Calculations on B3N2P (Amm2, no. 38) with PBE+D3(BJ) yield a formation energy per atom of -0.28 eV atom⁻¹.

Calculations on Cd7MgSe3Te5 (Cm, no. 8) with PBE yield a formation energy per atom of -0.57 eV atom⁻¹.

Calculations on Co2GdSiC (Cmcm, no. 63) with PBE+U yield a formation energy per atom of -0.55 eV atom⁻¹.

With PBE, we obtain for VLiO2 (R3m, no. 160) (remark: doubtful) a formation energy per atom of -2.19 eV atom⁻¹.

Calculations on ordered WS1.5Te0.5 (P3m1, no. 156) with PBE (remark: doubtful: it includes the strain energy of another functional's geometry) yield a formation energy per atom of -0.59 eV atom⁻¹.

Calculations on SrFI (P6_3/mmc, no. 194) with PBEsol yield a formation energy per atom of -2.92 eV atom⁻¹.

With PBEsol, we obtain for CuAgCd (Imma, no. 74) a formation energy per atom of 0.05 eV atom⁻¹.

With LDA, we obtain for ordered Hf0.25Ti0.75Si (P2_1/m, no. 11) (P21/m ordering, 30% unlike pairs) a formation energy per atom of -0.86 eV atom⁻¹.

With r2SCAN+rVV10, we obtain for Mo5Ti3N8 (Pmm2, no. 25) (remark: doubtful: it includes the strain energy of another functional's geometry) a formation energy per atom of -1.12 eV atom⁻¹.

With PBE, we obtain for K2NiF4-type CrSr2O4 a formation energy per atom of -2.54 eV atom⁻¹.

Calculations on ZrSiS4 (Cmmm) with PBE yield a formation energy per atom of -0.86 eV atom⁻¹.

Calculations on Mn3P4O6F6 (I-43m, no. 217) with PBE+U yield a formation energy per atom of -2.36 eV atom⁻¹.

With PBE, we obtain for B4C3 (R-3m, no. 166) a formation energy per atom of 0.23 eV atom⁻¹.

With PBE, we obtain for K3ScF2Cl4 (I4/mmm) a formation energy per atom of -2.39 eV atom⁻¹.

With SevenNet-l3i5 (machine-learned potential), we obtain for AuKCl2 (Amm2, no. 38) a formation energy per atom of -0.89 eV atom⁻¹.

With LDA, we obtain for NbTaLi2O6 (R3, no. 146) a formation energy per atom of -2.95 eV atom⁻¹.